tetragonal barium metatitanate in P4mm, rhodium dopant on a titanium site by DD-RSH-CAM (remark: the perfect host is probably unstable at 0 K) -> distance from the Rh atom to its nearest neighbour, O (charge +3) 1.83 Å, displacement of the Rh atom from the lattice site (charge +3) 0.13 Å, distance from the Rh atom to its nearest neighbour, O (charge +1) 1.84 Å, displacement of the Rh atom from the lattice site (charge +1) 0.14 Å, distance from the Rh atom to its nearest neighbour, O (charge 0) 1.97 Å, displacement of the Rh atom from the lattice site (charge 0) 0.14 Å
Si2ON2 in Cmc21, Rh on Si's site by DD-RSH-CAM -> distance from the Rh atom to its nearest neighbour, O (charge -4) 2.08 Å, displacement of the Rh atom from the lattice site (charge -4) 0.75 Å
IGZO (ZnInGaO4) in R3m, rhodium dopant on a zinc site by HSE06 hybrid DFT -> distance from the Rh atom to its nearest neighbour, O (charge 0) 2.08 Å, displacement of the Rh atom from the lattice site (charge 0) 0.28 Å
α-Al2O3 in R-3c, Rh on Al's site by r2SCAN meta-GGA -> distance from the Rh atom to its nearest neighbour, O (charge -4) 1.96 Å, displacement of the Rh atom from the lattice site (charge -4) 1.04 Å
monoclinic hafnium(IV) oxide in P2_1/c, rhodium dopant on a hafnium site by DD-RSH-CAM -> distance from the Rh atom to its nearest neighbour, O (charge +3) 1.84 Å, displacement of the Rh atom from the lattice site (charge +3) 0.42 Å, distance from the Rh atom to its nearest neighbour, O (charge +1) 1.91 Å, displacement of the Rh atom from the lattice site (charge +1) 0.26 Å, distance from the Rh atom to its nearest neighbour, O (charge 0) 1.91 Å, displacement of the Rh atom from the lattice site (charge 0) 0.22 Å
t-zirconium(IV) oxide, rhodium dopant on a zirconium site by r2SCAN meta-GGA (remark: this charge state isn't settled) -> distance from the Rh atom to its nearest neighbour, O (charge +7) 1.80 Å, displacement of the Rh atom from the lattice site (charge +7) 0.08 Å, distance from the Rh atom to its nearest neighbour, O (charge +6) 1.81 Å, displacement of the Rh atom from the lattice site (charge +6) 0.06 Å